DFT results

Within LDA on PBEsol geometries, a random distribution of Os on the Al sublattice of Al3 Os2 [I4/mmm] (10% Al-site defects, equivalent to 6.0 in every 100 lattice sites, spins initialized ferromagnetically) is found to have a maximum absolute atomic magnetic moment of 1.01 Bohr magnetons.